rhombohedral VNbCSi (R3m, no. 160), lattice fixed to that of TiNbCSi by LAK → mean density of states in a window of roughly ±0.2 eV centred on EF 0.898 states/eV per atom, average vF 3.536 10⁵ m/s
hexagonal NbWP₂Cl₂ (P6̄m2, no. 187) by r2SCAN+rVV10 (remark: doubtful: the k-mesh, or the interpolation on it, may be too coarse) → mean density of states in a window of roughly ±0.2 eV centred on EF 0.499 states/eV per atom
tetragonal MnFe₂Ni₂ (I4mm, no. 107) by GGA-PBE → mean density of states in a window of roughly ±0.2 eV centred on EF 1.279 states/eV per atom, spin polarization near the Fermi level 5.09 %, largest local magnetic moment (spin contribution) 2.325 Bohr magnetons
tetragonal PtAl₂ (I4/mmm, no. 139), -3% (001) biaxial strain, out-of-plane dimension fixed by DFT-LDA → mean density of states in a window of roughly ±0.2 eV centred on EF 0.228 states/eV per atom, average vF 9.586 10⁵ m/s
orthorhombic ordered Ta₀.₂Nb₀.₈P (Amm2, no. 38) by GGA-PBEsol → mean density of states in a window of roughly ±0.2 eV centred on EF 0.227 states/eV per atom
rock-salt NbC (Fm-3m), on the lattice of NbN by DFT-LDA → mean density of states in a window of roughly ±0.2 eV centred on EF 0.338 states/eV per atom, average vF 8.570 10⁵ m/s
orthorhombic FeCoNi (Imm2, no. 44), +3% (001) biaxial strain, out-of-plane dimension fixed by GGA-PBE → mean density of states in a window of roughly ±0.2 eV centred on EF 1.223 states/eV per atom, average vF 2.357 10⁵ m/s, spin polarization near the Fermi level -74.18 %, largest local magnetic moment (spin contribution) 2.687 Bohr magnetons, E_strained − E_unstrained 25.27 meV atom⁻¹, average in-plane normal stress (+ tensile, − compressive) 11.47 GPa
Fe5Co3Pt2 (P4/mmm) by MS2 → mean density of states in a window of roughly ±0.2 eV centred on EF 0.554 states/eV per atom, spin polarization near the Fermi level -46.51 %, largest local magnetic moment (spin contribution) 3.106 Bohr magnetons